Computed values

CuPt-ordered In2PAs(11-20) surface, t_film = 4.2 Å | DFT (r2SCAN) | ionization potential 5.47 eV